First-principles data

monoclinic La2VO5 (P2_1, #4) was studied in r2SCAN+U, where its net moment equals 0.0 μB per atom.